Computed values

Formula; Case; Method; Remark; Solute-to-nearest-N distance for the P solute [Å]; q_Bader of the P solute [e]; V_Voronoi of the P solute [Å^3]
P at the coincidence interface of Cu(111) with N-terminated TiN(111); most stable site, one solute atom per 0.66 nm², matched at 4:3 surface cells, rotated by 30°, TiN strained by -2.4% and -2.4%; r²SCAN; an idealized interface, with no sites tried inside the TiN; 1.72; 0.30; 10.2